Simulation summary

formula; system; theory; theoretical VBM–CBM gap [eV]
RhPd; thin (110)-oriented layer, about 8 Å thick ({100} on the underlying cubic axes), with Pt for the outermost Pd; PBEsol; 0.00